Simulation summary

Formula & Case & Theory & Remark & Standard redox potential (vs. SHE) [V] \\
\hline
aqueous half-reaction [Cu(H2NSO3)(H2O)5]⁺ + e⁻ ⇌ [Cu(H2NSO3)(H2O)3] + 2 H2O & ligand, in any protonation state: sulfamate & r²SCAN-D4/SMD//B3LYP-D4 with 12 explicit outer waters & the method's mean absolute error on like measurements is 0.30 V & 0.14 \\
aqueous half-reaction [Fe(OH)4]⁻ + H⁺ + e⁻ ⇌ [Fe(OH)3(H2O)]⁻ & - & r²SCAN-D4/SMD//B3LYP-D4 with 12 explicit outer waters & the method's mean absolute error on like measurements is 0.30 V & -0.27 \\
the aqueous half-reaction [MnCl2(H2O)4]⁺ + e⁻ ⇌ [MnCl2(H2O)4] & - & ωB97M-V/SMD//B3LYP-D4 with no outer waters and a literature proton hydration energy & this method missed its lab check; the method's mean absolute error on like measurements is 0.49 V & 1.78 \\
aqueous half-reaction [Ce(OH)(H2O)7]³⁺ + H2O + e⁻ ⇌ [Ce(OH)(H2O)8]²⁺ & - & PBE0-D3(BJ)/SMD//B3LYP-D4 with 12 explicit outer waters & the method's mean absolute error on like measurements is 0.19 V & 1.61 \\
aqueous half-reaction [Mn(OH)4(H2O)2]⁻ + H⁺ + e⁻ ⇌ [Mn(OH)3(H2O)2]⁻ + H2O & - & PBE0-D3(BJ)/SMD//B3LYP-D4 with 12 explicit outer waters & the method's mean absolute error on like measurements is 0.19 V & 0.54 \\
aqueous half-reaction [Fe(NH3)3(H2O)3]³⁺ + e⁻ ⇌ [Fe(NH3)3(H2O)3]²⁺ & - & PBE0-D3(BJ)/SMD//B3LYP-D4 with no outer waters and a literature proton hydration energy & the same calculation in ωB97M-V/SMD missed its lab check; the method's mean absolute error on like measurements is 0.38 V & 1.20 \\
the aqueous half-reaction [Ru(OH)3(H2O)3] + H⁺ + e⁻ ⇌ [Ru(OH)2(H2O)4] & - & PBE0-D3(BJ)/SMD//B3LYP-D4 with 12 explicit outer waters & the method's mean absolute error on like measurements is 0.19 V & -0.25 \\
aqueous half-reaction [WO3(OH)]⁻ + 2 H2O + e⁻ ⇌ [WO(OH)5]²⁻ & - & ωB97M-V/SMD//B3LYP-D4 with no outer waters and a literature proton hydration energy & this method missed its lab check; the method's mean absolute error on like measurements is 0.49 V & -1.57 \\
aqueous half-reaction [SbOF2(OH)3]²⁻ + 2 H⁺ + 2 e⁻ ⇌ [SbF2(OH)3]²⁻ + H2O & - & r²SCAN-D4/SMD//B3LYP-D4 with no outer waters & the same calculation in ωB97M-V/SMD missed its lab check; the method's mean absolute error on like measurements is 0.26 V & 0.32 \\
the aqueous half-reaction [CeF5(H2O)2]⁻ + e⁻ ⇌ [CeF5]²⁻ + 2 H2O & - & LC-ωPBE-D3(BJ)/SMD//B3LYP-D4 with no outer waters and a literature proton hydration energy & the same calculation in ωB97M-V/SMD missed its lab check; the method's mean absolute error on like measurements is 0.44 V & 0.61 \\
aqueous half-reaction [SnF(OH)3(H2O)2] + 2 e⁻ ⇌ [SnF(OH)3]²⁻ + 2 H2O & - & ωB97M-V/C-PCM//B3LYP-D4 with no outer waters and a literature proton hydration energy & the same calculation in ωB97M-V/SMD missed its lab check & -0.59 \\
aqueous half-reaction [Au(OH)(H2O)3]²⁺ + 2 e⁻ ⇌ [Au(OH)(H2O)] + 2 H2O & - & LC-ωPBE-D3(BJ)/SMD//B3LYP-D4 with no outer waters and a literature proton hydration energy & the same calculation in ωB97M-V/SMD missed its lab check; the method's mean absolute error on like measurements is 0.44 V & 1.60 \\